Computed values

alpha-quartz SiO₂, B_{Si}–C_{O} pair, charge -1, spin 1, about C1 symmetry, nucleus: O with 2 Si at 1.60 to 1.63 Å, 2.78 Å from the atom with the most spin / HSE / principal ¹⁷O hyperfine value (smallest in size): -11.5 MHz / principal ¹⁷O hyperfine value (middle in size): -12.4 MHz / principal ¹⁷O hyperfine value (largest in size): -17.5 MHz / core-polarization part of the isotropic ¹⁷O hyperfine coupling: 1.44 MHz
monoclinic HfO2 (space group P21/c), Ni on Hf's site, charge -2, spin 1, about C1 symmetry, nucleus: O with 2 Hf at 2.00 to 2.06 Å and 1 Ni at 2.09 Å, 2.09 Å from the atom with the most spin / HSE / principal ¹⁷O hyperfine value (smallest in size): -16.7 MHz / principal ¹⁷O hyperfine value (middle in size): -16.8 MHz / principal ¹⁷O hyperfine value (largest in size): -27.8 MHz / core-polarization part of the isotropic ¹⁷O hyperfine coupling: 2.11 MHz